GeSi3O8 [Immm], (001) surface, 9.1 Å film
functional: PBEsol
mean distance to the nearest neighbour: 1.754 Å
distance between the film's outermost nuclei: 8.394 Å
shortest distance between two atoms: 1.689 Å

Pt2Mo-type Ni₂Mo [Immm, No. 71], (110) surface, 6.3 Å thick
functional: PBEsol
mean distance to the nearest neighbour: 2.504 Å
distance between the film's outermost nuclei: 4.117 Å
shortest distance between two atoms: 2.494 Å

ZnCd₂S₂Se [I-4m2, No. 119], (100) surface, 4.1 Å thick
functional: r2SCAN
mean distance to the nearest neighbour: 2.384 Å
distance between the film's outermost nuclei: 4.136 Å
shortest distance between two atoms: 2.242 Å

Al₃Rh [Pm-3m, No. 221], (111) surface, 4.4 Å thick
functional: PBEsol
mean distance to the nearest neighbour: 2.675 Å
distance between the film's outermost nuclei: 2.307 Å
shortest distance between two atoms: 2.667 Å

MoPBr [P6₃mc, No. 186], 2D form, 1-layer
functional: PBE+D3(BJ)
mean distance to the nearest neighbour: 2.509 Å
height between the outermost atoms: 3.442 Å
lattice constant a: 3.215 Å

muriate of potash, (110) slab, thickness ~9 Å, Cs replacing the outermost K atoms
functional: PBE
mean distance to the nearest neighbour: 3.167 Å
height between the outermost atoms: 7.359 Å
distance from a replaced site to the nearest atom of the rest of the film: 3.192 Å

B₃N₂As [C2/m, No. 12], (100) surface, 16.2 Å thick
functional: PBE
mean distance to the nearest neighbour: 1.588 Å
distance between the film's outermost nuclei: 14.36 Å
shortest distance between two atoms: 1.439 Å

NbHfC₂ [P4/mmm, No. 123], (110) surface, 9.1 Å thick
functional: PBE
mean distance to the nearest neighbour: 2.204 Å
distance between the film's outermost nuclei: 6.884 Å
shortest distance between two atoms: 2.069 Å

SnMn₃ [P6₃/mmc, No. 194], (0001) surface, 6.4 Å thick
functional: PBEsol
mean distance to the nearest neighbour: 2.530 Å
distance between the film's outermost nuclei: 4.738 Å
shortest distance between two atoms: 2.481 Å

Heusler SnFe₂Ti [Fm-3m, No. 225], (110) surface, 4.2 Å thick
functional: PBEsol
remark: doubtful
mean distance to the nearest neighbour: 2.380 Å
distance between the film's outermost nuclei: 2.897 Å
shortest distance between two atoms: 2.306 Å

iron monoboride [Pnma, No. 62], (001) surface, 7.9 Å thick
functional: LDA
mean distance to the nearest neighbour: 1.889 Å
distance between the film's outermost nuclei: 6.838 Å
shortest distance between two atoms: 1.674 Å

NaKTe [Pnma, No. 62], (001) surface, 4.7 Å thick
functional: PBE
mean distance to the nearest neighbour: 3.141 Å
distance between the film's outermost nuclei: 3.374 Å
shortest distance between two atoms: 3.026 Å

MnMg₂B₆ [C2/m, No. 12], (001) surface, 12.4 Å thick
functional: PBE
mean distance to the nearest neighbour: 1.911 Å
distance between the film's outermost nuclei: 10.47 Å
shortest distance between two atoms: 1.621 Å

high-temperature tetragonal niobyl phosphate, (100) surface, 12.9 Å thick
functional: PBEsol
mean distance to the nearest neighbour: 1.606 Å
distance between the film's outermost nuclei: 12.47 Å
shortest distance between two atoms: 1.464 Å

MgLi₂ [Cmcm, No. 63], (100) surface, 12.2 Å thick
functional: PBE
mean distance to the nearest neighbour: 2.867 Å
distance between the film's outermost nuclei: 9.713 Å
shortest distance between two atoms: 2.781 Å

SrAgAs [P63/mmc], (11-20) surface, 4.4 Å film
functional: r2SCAN
mean distance to the nearest neighbour: 2.758 Å
distance between the film's outermost nuclei: 2.348 Å
shortest distance between two atoms: 2.575 Å

NiRuHf₂ [P4/mmm, No. 123], (110) surface, 6.8 Å thick
functional: PBE
mean distance to the nearest neighbour: 2.696 Å
distance between the film's outermost nuclei: 4.585 Å
shortest distance between two atoms: 2.601 Å

GaAlPSb [R3m], (11-20) surface, 6.2 Å film
functional: PBE
mean distance to the nearest neighbour: 2.449 Å
distance between the film's outermost nuclei: 4.971 Å
shortest distance between two atoms: 2.338 Å

silicon(IV) oxide [Cc, No. 9], (010) surface, 4.3 Å thick
functional: LDA
mean distance to the nearest neighbour: 1.627 Å
distance between the film's outermost nuclei: 2.224 Å
shortest distance between two atoms: 1.608 Å

t-hafnium(IV) oxide, (100) surface, 7.1 Å thick
functional: PBEsol
remark: doubtful
mean distance to the nearest neighbour: 1.995 Å
shortest distance between two atoms: 1.980 Å

MgO [Fm-3m], (110) surface, 7.5 Å film
functional: PBE
mean distance to the nearest neighbour: 2.053 Å
distance between the film's outermost nuclei: 5.919 Å
shortest distance between two atoms: 2.024 Å

MoZrP [P-62m, No. 189], (10-10) surface, 6.0 Å thick
functional: PBEsol
mean distance to the nearest neighbour: 2.548 Å
distance between the film's outermost nuclei: 4.489 Å
shortest distance between two atoms: 2.410 Å

Cu₂Cd [I4/mmm, No. 139], (110) surface, 4.4 Å thick
functional: PBE
mean distance to the nearest neighbour: 2.508 Å
distance between the film's outermost nuclei: 2.933 Å
shortest distance between two atoms: 2.398 Å

ordered Hf₀.₅Ti₀.₅Si₂ [F222, No. 22], (110) surface, 6.4 Å thick
functional: PBE
mean distance to the nearest neighbour: 2.488 Å
distance between the film's outermost nuclei: 5.737 Å
shortest distance between two atoms: 2.401 Å

Sn₂HfSSe₅ [Cm, No. 8], 2D form, 1-layer
functional: PBE+D3(BJ)
mean distance to the nearest neighbour: 2.642 Å
height between the outermost atoms: 3.398 Å
lattice constant a: 3.783 Å
lattice constant b: 19.64 Å

hexagonal delafossite copper scandium oxide, (11-20) surface, 6.5 Å thick
functional: PBE
mean distance to the nearest neighbour: 1.882 Å
distance between the film's outermost nuclei: 4.831 Å
shortest distance between two atoms: 1.835 Å

TaTiSi2, (010) film, about 10 Å thick (on the ordered crystal's own axes), with Hf for the outermost Ta
functional: PBEsol
mean distance to the nearest neighbour: 2.475 Å
height between the outermost atoms: 9.180 Å
distance from a replaced site to the nearest atom of the rest of the film: 2.550 Å

La2SbBi [R-3m], (11-20) surface, 9.2 Å film
functional: PBEsol
mean distance to the nearest neighbour: 3.151 Å
distance between the film's outermost nuclei: 7.068 Å
shortest distance between two atoms: 3.111 Å

In2AlP2As [P3m1], (11-20) surface, 4.2 Å film
functional: PBE
mean distance to the nearest neighbour: 2.438 Å
distance between the film's outermost nuclei: 2.962 Å
shortest distance between two atoms: 2.311 Å

tungsten hemicarbide [Pbcn, No. 60], (001) surface, 7.8 Å thick
functional: PBEsol
mean distance to the nearest neighbour: 2.075 Å
distance between the film's outermost nuclei: 6.348 Å
shortest distance between two atoms: 2.057 Å

MoW₂TaN₄ [P3m1, No. 156], (11-20) surface, 7.2 Å thick
functional: PBE
mean distance to the nearest neighbour: 2.108 Å
distance between the film's outermost nuclei: 5.596 Å
shortest distance between two atoms: 2.035 Å

TaTiGe₂ [Amm2, No. 38], (010) surface, 6.0 Å thick
functional: PBEsol
mean distance to the nearest neighbour: 2.602 Å
distance between the film's outermost nuclei: 4.402 Å
shortest distance between two atoms: 2.570 Å